NbTaC (P3m1), (11-20) surface, 7.8 Å film
functional: DFT-LDA
remark: doubtful: it includes the strain energy of another functional's geometry
specific surface energy: 3.61 J m-2

In2GaAlAs4 (Cm), (010) surface, 6.3 Å film
functional: LAK
remark: doubtful: it includes the strain energy of another functional's geometry
specific surface energy: 0.69 J m-2

lanthanum yttrium sulfide (LaYS₃) (#156), (112̄0) slab, 6.7 Å film
functional: MACE-MPA-0 (machine-learned potential)
specific surface energy: 0.68 J m-2

face-centered cubic metallic lithium(001), 12.9 Å film
functional: r2SCAN meta-GGA
remark: doubtful: it includes the strain energy of another functional's geometry
specific surface energy: 0.49 J m-2